Simulation summary

BiAl2Se4 (P4/nnc) by r2SCAN shifted to the HSE06 gap + spin-orbit coupling => RI at 589 nm (polarization ⊥ c) 3.45, refractive index along the c axis at 589 nm 3.24
CuVTe2 (P21/m) by DFT (r2SCAN) => Te 5p PDOS per atom integrated over occupied states 4.5, mean energy of the filled tellurium 5p states measured from the Fermi level -3.41 eV
Sc4Co3Ga16 (P4/mmm) by DFT (r2SCAN) => R(450 nm) 55 %, R(550 nm) 58 %, R(633 nm) 57 %, R(650 nm) 57 %
Ti2RhPtCu2Al2 (P-4m2) by DFT (r2SCAN) => wavelength of the reflectance dip 430 nm, dip reflectivity R_dip 38 %
MgP4 (P41212) by DFT (r2SCAN) => average partial charge on magnesium by Bader partitioning 1.65 e, average partial charge on phosphorus by Bader partitioning -0.41 e
Gd2AlGe2 (C2/c) by DFT (r2SCAN) => imaginary part of the dielectric constant due to interband transitions at 0.5 eV 36, imaginary part of the dielectric constant due to interband transitions at 0.75 eV 32, imaginary part of the dielectric constant due to interband transitions at 1 eV 29, imaginary part of the dielectric constant due to interband transitions at 1.25 eV 25, imaginary part of the dielectric constant due to interband transitions at 1.5 eV 22, imaginary part of the dielectric constant due to interband transitions at 2 eV 18
KRh2O4 (Pm) by DFT (r2SCAN) => potassium electric field gradient (Vzz) -3.96 ×10²¹ V/m², EFG asymmetry parameter η at the K site 0.67, magnitude of CQ(K) 5.77 MHz, position of the highest-frequency peak in the potassium NQR spectrum 3.09 MHz
CaLaMg (I4mm) by DFT (r2SCAN) => La 5d PDOS per atom integrated over occupied states 2.8, mean energy of the filled lanthanum 5d states measured from the Fermi level -0.83 eV, La 4f PDOS per atom integrated over occupied states 0.1, mean energy of the filled lanthanum 4f states measured from the Fermi level -0.51 eV